[PBE+U] LiFe₃O₆ [R3]: net moment = 0.30 μB per atom
[r2SCAN+D3] Na₃Bi₃O₈ [Pm]: net moment = 0.00 μB per atom
[DFT (PBEsol)] Fe2Co4NiGa3 [R-3m]: net moment = 0.00 μB per atom
[DFT (PBE)] RbAu(IO₃)₄ [C2]: net moment = 0.00 μB per atom
[r2SCAN meta-GGA] CaCO₃ [P3₂21]: net moment = 0.00 μB per atom
[r2SCAN meta-GGA] SrLu₂Al₂O₇ [I4/mmm]: net moment = 0.00 μB per atom
[r2SCAN meta-GGA] V₃Ni₃Pt₄Be₂ [I4̄m2]: net moment = 0.00 μB per atom
[r2SCAN meta-GGA] H₂SiO₂ [P4₁2₁2]: net moment = 0.00 μB per atom